First-principles data

With HSE, we obtain for Os replacing Al in α-alumina (charge +3, spin 1, about C1 symmetry, nucleus: Al with 6 O at 1.78 to 2.17 Å, 2.92 Å from the atom with the most spin) (remark: the isotropic part lacks core polarization) a principal ²⁷Al hyperfine value (smallest in size) of 4.86 MHz, a principal ²⁷Al hyperfine value (middle in size) of 5.06 MHz and a principal ²⁷Al hyperfine value (largest in size) of 8.31 MHz.
With HSE06 on r²SCAN geometries, we obtain for AlN:C (P63mc, [C] = 1.3×10²¹ cm⁻³, 2.78% of Al sites) (neutral dopant superlattice, lattice fixed at the undoped r2SCAN value, Cs site, without SOC) (remark: not checked against measurements) a calculated band gap of the undoped host of 5.582 eV and a calculated gap between the doped cell's filled and empty bands (at the sampled k-points) of 2.435 eV.
Calculations on a complex of Mg replacing Hf and Y replacing Hf in ordered Hf0.5Zr0.5O2 [Pc, No. 7] (polar orthorhombic phase, Hf and Zr in alternate (001) planes, charge 0, spin 1/2, about C1 symmetry, nucleus: O with 2 Hf at 2.09 to 2.13 Å, 1 O at 2.17 Å and 1 Zr at 2.21 Å, 2.17 Å from the atom with the most spin) with HSE (remark: a lower, rearranged state exists) yield a net p spin on the atom (in its PAW sphere) of 0.307 electrons.
With r²SCAN+rVV10, we obtain for Pbcn-phase Hf0.5Zr0.5O2 with Ba and W substituting 3.12% and 3.12% of the cations, respectively (fully relaxed, single Hf15Zr15BaWO64 SQS) a volume per cation site of 36.49 Å³.